First-principles data

KPb2C2O6F (space group P63/mmc), sheet, 1 layer by rVV10 => VBM depth below vacuum 5.22 eV
OsTe2, (010) slab, about 13 Å thick, with selenium in place of the outermost tellurium by r2SCAN => VBM depth below vacuum 5.08 eV
SrHI, two-dimensional structure by PBEsol => VBM depth below vacuum 6.37 eV
hexagonal Be3N2(10-10) slab, thickness t = 9.8 Å by r2SCAN => VBM depth below vacuum 5.15 eV
ordered InSe0.75S0.25, Ga_In center (site 1 of 4) in a sheet, x_Ga = 25% by r2SCAN (remark: doubtful) => VBM depth below vacuum 6.23 eV
ordered Cd0.4Zn0.6S0.4Se0.6(100) slab (space group Imm2), thickness t = 6.0 Å by LDA => VBM depth below vacuum 5.69 eV
SrCuBi(11-20) slab (space group P63/mmc), thickness t = 4.6 Å by HSE06 => VBM depth below vacuum 4.08 eV
RbZnP (space group P63/mmc), (11-20) surface, 8.1 Å film by HISS => VBM depth below vacuum 4.02 eV
Ba2Bi2O2Te3 (space group C2/m), (010) surface, 4.3 Å film by HSE06 => VBM depth below vacuum 5.19 eV
ordered SnPtS0.5Se3.5 (space group Cm), two-dimensional structure, 1-layer-thick film by rVV10 (remark: doubtful) => VBM depth below vacuum 5.74 eV
Cd3S2Te (space group Imm2), (010) surface, 6.4 Å film by HSE06 => VBM depth below vacuum 5.60 eV
Ca2AuBi(110) slab (space group Fm-3m), thickness t = 5.3 Å by HSE12 => VBM depth below vacuum 3.38 eV
Hf2ZrSiC4(11-20) slab (space group P3m1), thickness t = 3.5 Å by PBEsol => VBM depth below vacuum 3.70 eV
NaCNS (space group Pnma), (110) surface, 9.6 Å film by HSE06 => VBM depth below vacuum 6.00 eV
K2SnBr4(100) slab (space group C2/m), thickness t = 6.2 Å by HSE06 => VBM depth below vacuum 5.54 eV
zircon-type CeSiO4(110) slab, thickness t = 4.9 Å by r2SCAN => VBM depth below vacuum 7.56 eV